Calculated properties

Task: estimate the PBEsol result for the (0 1 0) face of ClF2NaSn (P2_1/m) (9.9 Å film).
Answer: surface energy 0.2 J/m2

Q: What does r²SCAN+SOC give for the (100) surface of SrZnGa2Sn (Imm2) (4.5 Å film)?
A: The surface energy is 0.7 J/m2.

Task: estimate the r²SCAN+rVV10 result for the (001) surface of WIrCo2 (Cmcm) (8.3 Å film) (remark: doubtful: it includes the strain energy of another functional's geometry).
Answer: surface energy 3.1 J/m2

Q: What does r²SCAN give for the (1 0 0) face of CuGa2Sc2 (P4/mbm) (9.7 Å film)?
A: The surface energy is 1.6 J/m2.

Q: What does HISS give for the (1 1 0) face of NbTaW2 (Fm-3m) (4.5 Å film) (remark: doubtful: it includes the strain energy of another functional's geometry)?
A: The surface energy is 3.4 J/m2.

Q: What does BEEF-vdW give for the (110) surface of CaBi (P4/mmm) (10.5 Å film)?
A: The surface energy is 0.4 J/m2.

Task: estimate the GAM result for the (11-20) face of AsCoO6Sr (P312) (7.3 Å film) (remark: doubtful: it includes the strain energy of another functional's geometry).
Answer: surface energy 0.6 J/m2

Q: What does HISS give for the (11-20) face of HNSr2 (R-3m) (13.2 Å film) (remark: doubtful: it includes the strain energy of another functional's geometry)?
A: The surface energy is 1.0 J/m2.

Task: estimate the HSE06 result for the (1 0 0) face of CCrGeMn2 (I4/mcm) (10.4 Å film) (remark: doubtful: it includes the strain energy of another functional's geometry).
Answer: surface energy 1.1 J/m2

Task: estimate the r²SCAN result for the (1 0 0) face of N5Ti4 (I4/m) (9.9 Å film).
Answer: surface energy 1.5 J/m2

Task: estimate the SCAN+rVV10 result for the (0 1 0) face of AuFeSb4 (P2_1/c) (12.8 Å film) (remark: doubtful: it includes the strain energy of another functional's geometry).
Answer: surface energy 0.8 J/m2

Q: What does r²SCAN give for the (11-20) surface of Cr2MoVN4 (P-6m2) (5.5 Å film)?
A: The surface energy is 2.7 J/m2.

Task: estimate the PBEsol result for the (11-20) face of Ga2In2STe3 (R3m) (8.3 Å film).
Answer: surface energy 0.3 J/m2

Q: What does HSE06 give for the (1 0 0) face of GeMnSc (P4/nmm) (9.5 Å film) (remark: doubtful: it includes the strain energy of another functional's geometry)?
A: The surface energy is 1.7 J/m2.

Task: estimate the PBEsol result for the (0 1 0) face of Ga2GeSr2 (C2/m) (8.4 Å film).
Answer: surface energy 0.8 J/m2

Q: What does r²SCAN+SOC give for the (0001) face of La3Y2 (R-3m) (14.6 Å film)?
A: The surface energy is 0.7 J/m2.

Task: estimate the LDA result for the (11-20) face of BrCaHS (P6_3mc) (8.7 Å film) (remark: doubtful: it includes the strain energy of another functional's geometry).
Answer: surface energy 0.4 J/m2

Task: estimate the r²SCAN result for the (11-20) surface of ScMoO2 (R-3m) (7.6 Å film).
Answer: surface energy 0.5 J/m2

Q: What does r²SCAN+SOC give for the (1 1 0) face of Mg5PtRh4 (P4/mmm) (8.7 Å film) (remark: doubtful: it includes the strain energy of another functional's geometry)?
A: The surface energy is 1.7 J/m2.

Task: estimate the r²SCAN result for the (001) surface of HfCrP (Pnma) (3.7 Å film) (remark: doubtful: it includes the strain energy of another functional's geometry).
Answer: surface energy 2.3 J/m2

Task: estimate the HSE06 result for the (1 1 0) face of AgAuMn (I4mm) (11.7 Å film) (remark: doubtful: it includes the strain energy of another functional's geometry).
Answer: surface energy 0.9 J/m2

Task: estimate the PET-MAD-S 1.6+D3(BJ) (machine-learned potential) result for the (1 1 0) face of CaIrY (F-43m) (21.4 Å film).
Answer: surface energy 1.1 J/m2

Q: What does r²SCAN+rVV10 give for the (11-20) surface of AuCoS2 (P63/mmc) (6.6 Å film) (remark: doubtful: it includes the strain energy of another functional's geometry)?
A: The surface energy is 1.1 J/m2.

Task: estimate the r²SCAN result for the (1 1 1) face of Ba2H6Os (Fm-3m) (9.2 Å film).
Answer: surface energy 0.4 J/m2

Task: estimate the HSEsol result for the (1 0 0) face of Ag3Mg3Zn2 (Immm) (8.3 Å film) (remark: doubtful: it includes the strain energy of another functional's geometry).
Answer: surface energy 1.1 J/m2

Q: What does LDA give for the (1 1 0) face of AlNiP (F-43m) (7.7 Å film) (remark: doubtful: it includes the strain energy of another functional's geometry)?
A: The surface energy is 1.4 J/m2.

Task: estimate the MACE-MPA-0 (machine-learned potential) result for the (11-20) surface of HfTiNbN3 (P3m1) (6.2 Å film).
Answer: surface energy 2.2 J/m2

Q: What does r²SCAN give for the (10-10) face of Bi2GaHf6 (P-62m) (13.1 Å film)?
A: The surface energy is 1.4 J/m2.

Q: What does MACE-MPA-0 (machine-learned potential) give for the (10-11) face of Mn3Sn2 (R-3m) (17.8 Å film) (remark: not the ground state)?
A: The surface energy is 1.0 J/m2.

Task: estimate the PET-OMat-S (machine-learned potential) result for the (010) surface of InAl2P2As (Cm) (4.0 Å film).
Answer: surface energy 0.6 J/m2

Task: estimate the HSE06 result for the (110) surface of Heusler TiPd2Sn (Fm-3m) (9.0 Å film) (remark: doubtful: it includes the strain energy of another functional's geometry).
Answer: surface energy 1.4 J/m2

Task: estimate the r²SCAN result for the (0 0 1) face of Ge2NaO6Sc pyroxene (8.0 Å film).
Answer: surface energy 1.3 J/m2